Calculated properties

amorphous SiO2 with 4.1×10¹⁴ OH/cm², reaction O-H* + Ta(NMe2)5 → O-Ta(NMe2)4* + HNMe2 (Ta(NMe2)5 = pentakis(dimethylamido)tantalum), 1.45 nm² supercell, gas pressure 10 Pa / transition-state theory on r²SCAN+rVV10 (remark: this method missed its lab check on sticking probabilities; a lower path may exist; one patch of a glass that a learned potential made; the slab has a lower form) / log10(net TOF / s⁻¹) at 150 °C, without competing reactions 4.1 / log10(net TOF / s⁻¹) at 250 °C, without competing reactions 4.1 / log10(net TOF / s⁻¹) at 350 °C, without competing reactions 4.0 / log10(net TOF / s⁻¹) at 450 °C, without competing reactions 4.0